Computed values

Task: estimate the GGA-PBEsol result for LaAuGe2 (R-3m).
Answer: single-crystal elastic constant C13 68.99 GPa, single-crystal elastic constant C33 106.0 GPa, single-crystal elastic constant C44 43.79 GPa, (ρλ)_avg over directions 31.47 10⁻¹⁶ Ω m², product of resistivity and electron mean free path in the ab plane 28.87 10⁻¹⁶ Ω m² and c-axis resistivity scaling figure of merit (ρ0λ) 38.39 10⁻¹⁶ Ω m²

Q: What does GGA-PBEsol give for Co2Ni4In2BC (I4/mmm)?
A: The single-crystal elastic constant C13 is 117.1 GPa, the single-crystal elastic constant C33 is 381.7 GPa, the single-crystal elastic constant C44 is 53.99 GPa, the largest single-site spin moment (m_max) is 0.414 μ_B, the Poisson's ratio (Hill) is 0.340 and the longitudinal acoustic velocity (polycrystalline average) is 5.799 km/s.

Q: What does GGA-PBEsol give for Na1 S1 Se1 Y1 (R3m)?
A: The single-crystal elastic constant C13 is 23.95 GPa, the single-crystal elastic constant C33 is 63.24 GPa, the single-crystal elastic constant C44 is 24.85 GPa, the Poisson's ratio (Hill) is 0.234, the longitudinal acoustic velocity (polycrystalline average) is 4.603 km/s and the isotropic aggregate VS is 2.711 km/s.

Q: What does GGA-PBEsol give for Ag3 Al1 (P-6m2)?
A: The single-crystal elastic constant C13 is 84.51 GPa, the single-crystal elastic constant C33 is 192.5 GPa, the single-crystal elastic constant C44 is 37.36 GPa, the Poisson's ratio (Hill) is 0.344, the longitudinal acoustic velocity (polycrystalline average) is 4.321 km/s and the isotropic aggregate VS is 2.108 km/s.

Q: What does HISS+SOC give for Ca1 O6 Se1 Sn1 (P312)?
A: The single-crystal elastic constant C13 is 55.48 GPa, the single-crystal elastic constant C33 is 131.1 GPa, the single-crystal elastic constant C44 is 47.25 GPa, the Poisson's ratio (Hill) is 0.281, the longitudinal acoustic velocity (polycrystalline average) is 6.406 km/s and the isotropic aggregate VS is 3.537 km/s.

Task: estimate the GGA-PBEsol result for Ga4PAs2Sb (I-4).
Answer: single-crystal elastic constant C13 48.17 GPa, single-crystal elastic constant C33 106.2 GPa, single-crystal elastic constant C44 52.33 GPa, Poisson's ratio (Hill) 0.245, estimated Vickers hardness (empirical correlation) 6.259 GPa and longitudinal acoustic velocity (polycrystalline average) 4.872 km/s

Task: estimate the GGA-PBEsol result for ordered BeSn0.5Si0.5P2 (I-4).
Answer: single-crystal elastic constant C13 58.10 GPa, single-crystal elastic constant C33 143.8 GPa, single-crystal elastic constant C44 71.23 GPa, Poisson's ratio (Hill) 0.225, longitudinal acoustic velocity (polycrystalline average) 7.030 km/s and isotropic aggregate VS 4.187 km/s

Task: estimate the GGA-PBEsol result for Ag1 S2 Y1 (P3m1).
Answer: single-crystal elastic constant C13 52.30 GPa, single-crystal elastic constant C33 106.9 GPa, single-crystal elastic constant C44 9.39 GPa, Poisson's ratio (Hill) 0.379, longitudinal acoustic velocity (polycrystalline average) 4.500 km/s and isotropic aggregate VS 1.986 km/s

Q: What does GGA-PBEsol give for sodium azide (I4/mcm)?
A: The single-crystal elastic constant C13 is 7.05 GPa, the single-crystal elastic constant C33 is 54.18 GPa, the single-crystal elastic constant C44 is 9.32 GPa, the Poisson's ratio (Hill) is 0.282, the longitudinal acoustic velocity (polycrystalline average) is 4.988 km/s and the isotropic aggregate VS is 2.748 km/s.

Q: What does optB86b-vdW give for Al2 Mg2 S3 Te2 (P-3m1)?
A: The single-crystal elastic constant C13 is 12.71 GPa, the single-crystal elastic constant C33 is 52.60 GPa, the single-crystal elastic constant C44 is 13.53 GPa and the Poisson's ratio (Hill) is 0.254.

Q: What does GGA-PBEsol give for H1 K1 Na1 Sb1 (P3m1)?
A: The single-crystal elastic constant C13 is 2.47 GPa, the single-crystal elastic constant C33 is 28.53 GPa, the single-crystal elastic constant C44 is 2.85 GPa, the Poisson's ratio (Hill) is 0.297, the longitudinal acoustic velocity (polycrystalline average) is 2.991 km/s and the isotropic aggregate VS is 1.607 km/s.

Q: What does GFN1-xTB (tight binding) give for As1 B4 P2 Sb1 (P-4m2)?
A: The single-crystal elastic constant C13 is 87.10 GPa, the single-crystal elastic constant C33 is 265.4 GPa, the single-crystal elastic constant C44 is 130.8 GPa, the Poisson's ratio (Hill) is 0.192, the estimated Vickers hardness (empirical correlation) is 17.27 GPa and the longitudinal acoustic velocity (polycrystalline average) is 7.990 km/s.

Q: What does GGA-PBEsol give for C1 N4 Ta3 Ti2 (P3m1)?
A: The single-crystal elastic constant C13 is 114.9 GPa, the single-crystal elastic constant C33 is 801.3 GPa, the single-crystal elastic constant C44 is 130.8 GPa, the largest single-site spin moment (m_max) is 0.323 μ_B, the Poisson's ratio (Hill) is 0.248 and the longitudinal acoustic velocity (polycrystalline average) is 7.020 km/s.

Task: estimate the GGA-PBEsol result for Ca1 Ni2 Si1 (R-3m).
Answer: single-crystal elastic constant C13 32.74 GPa, single-crystal elastic constant C33 121.5 GPa, single-crystal elastic constant C44 19.79 GPa, direction-averaged Drude plasma frequency 5.833 eV, ab-plane unscreened plasma frequency 6.925 eV and unscreened plasma frequency along c 2.483 eV

Task: estimate the rVV10 result for Au1 Gd1 S1 Te1 (R-3m).
Answer: single-crystal elastic constant C13 24.74 GPa, single-crystal elastic constant C33 49.10 GPa, single-crystal elastic constant C44 5.31 GPa, largest single-site spin moment (m_max) 6.909 μ_B and Poisson's ratio (Hill) 0.409

Q: What does HSE give for In1 Mg1 Zr2 (P4/mmm)?
A: The single-crystal elastic constant C13 is 60.99 GPa, the single-crystal elastic constant C33 is 99.54 GPa, the single-crystal elastic constant C44 is 70.37 GPa and the Poisson's ratio (Hill) is 0.298.